Calculated properties

At the harmonic transition-state theory on rev-vdW-DF2 level, Si* + CoCl₂* → SiCl* + CoCl* on Si-terminated CoSi₂(111) (remark: this method missed its lab check on barriers) shows a common logarithm of the rate constant of the forward reaction in s⁻¹ per site, at 200 °C and unit coverages of 7.4, a common logarithm of the rate constant of the forward reaction in s⁻¹ per site, at 300 °C and unit coverages of 8.4, a common logarithm of the rate constant of the forward reaction in s⁻¹ per site, at 400 °C and unit coverages of 9.0 and a lg(k_rev/s⁻¹) at 300 °C, site-normalised, unit coverages of 6.0.